GFN1-xTB (tight binding) predicts that In2PAs (R3m) has a mean atomic volume of 27.2 Å3/atom.
DFT-PBE gives CdMn2ZnS4 (Pm) (remark: not the ground state) a hole effective mass (harmonic mean over directions) of 0.363 m_0 and a largest local magnetic moment (spin contribution) of 4.327 μ_B.